Simulation summary

- Li2TaNbO6 (R3, #146), neutral point defect Ta_Nb, 40 atoms per supercell, pure elements as reference: PBE E_form -0.59 eV